Calculated properties

Within DFT-r2SCAN, the (110) surface of HfRu2Ge (Fm-3m) (8.8 Å film) is found to have a work function of 4.18 eV.
Within DFT-r2SCAN, the HfZrCN (100) surface (I$\bar{4}$m2, tetragonal) (6.9 Å slab) is found to have a work function of 2.78 eV.
Mo substituting for Cu in CuBC4N4 (P-43m) (1 in 4) was studied in DFT-HSE06, where its total magnetization of the cell equals 1 μB and its largest atomic spin magnetic moment equals 0.358 μB.
Within DFT-PBEsol, a neutral In vacancy in InAl4P4As (R3m) (40-atom cell) (remark: doubtful: the moment doesn't fit the electron count, so bands are partly filled on this k-mesh) is found to have a total magnetization of the cell of 1.119 μB and a largest atomic spin magnetic moment of 0.353 μB.
Au$_{4}$Al (Cmmm, orthorhombic) was studied in optB86b-vdW (remark: doubtful: it includes the strain energy of another functional's geometry), where its E$_{f}$ equals -0.18 eV atom⁻¹.
Within DFT-r2SCAN, the ordered In$_{0.5}$Ga$_{1.5}$NAs (010) surface (Cm, monoclinic) (5.4 Å slab) is found to have an electron affinity χ of 4.52 eV.
Within DFT-r2SCAN, a thin film exposing the (10$\bar{1}$0) face of IrPt$_{2}$ (around 12 Å thick, {211} surface in the parent cubic setting, substitutional Ag on the outermost Pt sites) is found to have an electronic DOS in a window of about ±0.2 eV centered on the Fermi energy of 1.101 states/eV per atom.
NbMo$_{3}$Se$_{4}$Te$_{4}$ (P3m1, trigonal) was studied in rev-vdW-DF2, where its electronic DOS in a window of about ±0.4 eV centered on the Fermi energy equals 0.358 states/eV per atom.
Within rev-vdW-DF2, Pb5S3Se2 (I4/mmm) (remark: doubtful: the gap is so narrow that the bands may be inverted) is found to have an electron effective mass m* of 0.12 m0.
Within DFT-r2SCAN, neutral antisite Mg on the Au sublattice (Mg$_{\mathrm{Au}}$) in CaMg$_{4}$Au$_{2}$ (P4$_{2}$/mnm, tetragonal) (supercell of 28 atoms) is found to have a mean radial displacement of the defect's first coordination shell (positive outward) of 0.146 Å and a max. displacement of host atoms of 0.214 Å.
the Mg$_{2}$Rh$_{3}$In (110) surface (P4/mmm, tetragonal) (8.9 Å slab) was studied in DFT-r2SCAN, where its work function equals 4.38 eV.
the Bi$_{2}$O$_{2}$S (001) surface (Pnnm, orthorhombic) (5.7 Å slab) was studied in DFT-HSE06, where its calculated bandgap equals 0.98 eV.
Within SevenNet-0 (machine-learned potential), the (100) surface of Lu2Ni2In (P4/mbm) (10.8 Å film) is found to have a specific surface energy of 1.16 J/m².
Within DFT-HSE06, the (100) surface of K2PtH4 (P42/mnm) (13.9 Å film) is found to have a calculated smallest valence-to-conduction band gap at the same k-point of 4.100 eV.
CoPtCu$_{2}$ (P4mm, tetragonal) was studied in DFT (LDA), where its electronic DOS in a window of about ±0.2 eV centered on the Fermi energy equals 0.702 states/eV per atom, its average electron speed at the Fermi level equals 3.554 10⁵ m/s, its spin polarization near the Fermi level equals -44.86 % and its largest atomic spin magnetic moment equals 1.546 μB.
Within DFT-HSE06, AlMgZnSbO6 (R3) is found to have a direction-averaged hole mass m$_{h}$ (harmonic mean) of 2.058 m0 and an enthalpy of mixing ΔH$_{mix}$ from the R3 end members AlZn$_{2}$SbO$_{6}$ and AlMg$_{2}$SbO$_{6}$ of 2.268 meV/atom.
As at the Li position (As$_{\mathrm{Li}}$) in ferroelectric LiNbO$_{3}$ (1 out of 8) was studied in DFT-PBEsol (remark: doubtful), where its total magnetization of the cell equals 0.150 μB and its largest atomic spin magnetic moment equals 0.024 μB.
Within MEAM (force field), Pd$_{3}$Cu$_{7}$ (C2/m, monoclinic) (remark: without LO-TO splitting) is found to have a highest optical phonon frequency at Γ of 213 1/cm.
Within r2SCAN+rVV10, Br at the S position (Br$_{\mathrm{S}}$) in Sc$_{3}$Te$_{2}$S$_{2}$ (P$\bar{1}$, triclinic) (1 out of 10) (remark: doubtful: it includes the strain energy of another functional's geometry) is found to have a substitution energy E$_{sub}$ of 1.31 eV.
Ag3In (P63/mmc) was studied in v2-sregTM (remark: doubtful), where its electronic DOS in a window of about ±0.4 eV centered on the Fermi energy equals 0.320 states/eV per atom.
Within HISS, the YbPb (110) surface (P4/mmm, tetragonal) (5.0 Å slab) is found to have a calculated bandgap of 0.00 eV.
the TlCdSbBr$_{6}$ (11$\bar{2}$0) surface (P312, trigonal) (3.6 Å slab) was studied in DFT-r2SCAN, where its electron affinity χ equals 4.25 eV.
Within DFT-r2SCAN, the La$_{2}$WN$_{4}$ (001) surface (Fddd, orthorhombic) (13.1 Å slab) is found to have a specific surface energy of 1.03 J/m².
Within rVV10, Sb at the S position (Sb$_{\mathrm{S}}$) (site 2 of 3) in PtTa$_{2}$S$_{6}$ (C2/m, monoclinic) (1 out of 18) is found to have a substitution energy E$_{sub}$ of 2.13 eV.
HfCrRuAl (F$\bar{4}$3m, cubic) was studied in DFT-PBEsol (remark: doubtful: the moment doesn't fit the electron count, so bands are partly filled on this k-mesh), where its largest atomic spin magnetic moment equals 2.807 μB.
Within DFT-r2SCAN, Bi at the Se position (Bi$_{\mathrm{Se}}$) (site 3 of 7) in ordered TaWS$_{0.5}$Se$_{3.5}$ (P3m1, trigonal) (1 out of 21) (remark: doubtful: it includes the strain energy of another functional's geometry) is found to have a substitution energy E$_{sub}$ of 2.57 eV.
Within r2SCAN+D3(BJ), a 2D sheet of PdTaF$_{6}$ (C2/m, monoclinic) (1L) is found to have an average nearest-neighbor distance ⟨d$_{NN}$⟩ of 1.943 Å, an out-of-plane distance between the outermost atoms of 3.002 Å, an a-axis length of 4.933 Å and a lattice constant b of 5.809 Å.
Within GFN1-xTB (tight binding), Bi$_{3}$Te$_{2}$Se$_{2}$ (C2/m, monoclinic) (remark: doubtful: it relaxed to a cell whose proportions differ from the given one's by over 8%) is found to have a bulk modulus of 58 GPa.
Within DFT-PBEsol, Si substituting for B in SrB2F8 (C2/m) (1 in 8) is found to have a total magnetization of the cell of 1 μB and a largest atomic spin magnetic moment of 0.153 μB.
Within r2SCAN+D3(BJ)-ATM, the (101) surface of Ti5Se4 (I4/m) (12.9 Å film) is found to have a specific surface energy of 1.66 J/m².
Within HSE03, the (001) surface of Pt6Cu5Sb (Immm) (17.8 Å film) is found to have an electronic DOS in a window of about ±0.2 eV centered on the Fermi energy of 0.343 states/eV per atom.
Within DFT-HSE06, the neutral Zn self-interstitial (Zn$_{\mathrm{i}}$) in ordered Cd$_{0.4}$Zn$_{0.6}$S$_{0.4}$Te$_{0.6}$ (R3m, rhombohedral) (supercell of 30 atoms) is found to have a max. displacement of host atoms of 1.104 Å.